Computed values

| crystal | system | theory | remark | log k_b (base 10, backward reaction, s⁻¹) at 400 °C |
|---|---|---|---|---|
| O-precovered W(110) (θ = 0.5 ML, threefold hollows, 2×1 structure) | reaction [C4H9S]* + MoCl5 → Cl* + [C4H9S]MoCl4* at a full inhibitor layer of butanethiol (bound by BuSH → C4H9S* + ½ H2; 5.3 per nm²), less one molecule per cell,, in-plane cell area 1.70 nm², pressure of the gas 10 Pa | transition-state theory on optB88-vdW//r2SCAN+rVV10 | not checked against measurements; each molecule is taken to wait as the bound ion; from a constrained structure, not a true saddle; the reference layer relaxed to a lower form; the top may be a constrained point on the way into the layer; with estimated vibrations | 10.9 |